{"compound": "bcc niobium", "system": "substitutional sulfur atom (SNb)", "method": "PBEsol", "remark": "this method makes the host too soft in shear; it may have changed its form; this method missed its lab check", "formation energy relative to the unstrained crystal at +2% biaxial strain in the (110) plane, most stable orientation [meV]": -89, "formation enthalpy change with uniaxial loading along [100] to +1% strain, for the preferred defect orientation [meV]": -17}